First-principles data

Calculations on HfTiNi2Si2 [R3m] with MACE-MPA-0 (machine-learned potential) yield a volume of 15.2 A^3/atom. Calculations on WMoS4 [Cm] with rev-vdW-DF2 yield a volume of 18.0 A^3/atom. Calculations on KCNSe [P21/c] with HSE12 yield a theoretical Eg^dir of 5.035 eV. Calculations on Ba on the La site in monoclinic LaY2AlC [P2/m] (sublattice concentration 1/6) with DFT-PBEsol yield a density of electronic states g(E) within roughly 0.4 eV on either side of the Fermi level of 0.662 states/eV per atom. With DFT-HSE06, we obtain for H2MgHgO2F2 [Pm] (remark: doubtful: it includes the strain energy of another functional's geometry) a ΔEf of -1.77 eV per atom. With DFT-r2SCAN, we obtain for the neutral Rb self-interstitial in orthorhombic Rb2CdPb [Cmcm] (32 atoms per supercell) a theoretical widest DOS gap near the Fermi level EF of 0.289 eV and a theoretical electronic gap between occupied and empty levels of 0.000 eV. Calculations on Pb on the Al site (site 2 of 2) in orthorhombic InAl4Te7 [Pmn2_1] (sublattice concentration 1/16) with DFT-r2SCAN yield a unit-cell parameter a of 17.56 angstrom, a b lattice parameter of 7.076 angstrom, a lattice constant c of 7.005 angstrom, a mean distance between the dopant and its 4 nearest neighbours of 3.088 angstrom and a volume change per atom of 2.233 %. With DFT-HSE06, we obtain for a (001)-oriented monoclinic RbAgS3 surface [C2/c] (10.5-Å-thick slab) an IP of 5.11 eV.